We ran HSE06 (partly with r2SCAN force constants) + T-matrix and Boltzmann transport on Ba on Si's site in 3C-SiC (space group F-43m) (charge +2, 4 unpaired electrons, no free-carrier scattering, 1e20 defects/cm³) (remark: the same calculation in r2SCAN missed its lab check on dopants that give free carriers; leaves out scattering by the defect's spin or reorientation) and found that its average phonon-defect relaxation rate 1/τ at 2 THz, mass mismatch only is 1.4 ns⁻¹, its average phonon-defect relaxation rate 1/τ at 3 THz, mass mismatch only is 12 ns⁻¹, its average phonon-defect relaxation rate 1/τ at 4 THz, mass mismatch only is 110 ns⁻¹, its average phonon-defect relaxation rate 1/τ at 6 THz, mass mismatch only is 240 ns⁻¹, its average phonon-defect relaxation rate 1/τ at 8 THz, mass mismatch only is 75 ns⁻¹ and its average phonon-defect relaxation rate 1/τ at 12 THz, mass mismatch only is 61 ns⁻¹.